First-principles data

Formula	Space group	Case	Theory	Energy difference ΔE with respect to the unstrained lattice [meV per atom]	Uniaxial tensile stress (negative in compression) [GPa]
Al₂Ga₄PSb₅	#156	+2.25% uniaxial deformation along [1-100]	vdW-DF2	3.124	1.452